Calculated properties

| formula | symmetry | system | theory | result |
|---|---|---|---|---|
| FePtTe₃ | Pc | - | r2SCAN | theoretical density 7.57 g/cm3; formation energy ΔEcp relative to the most competing phases 114 meV/atom; atomisation energy per atom 3.63 eV per atom |
| MgFe4P2 | Pnnm | (121) surface | r2SCAN | specific surface energy 1.60 J/m2 |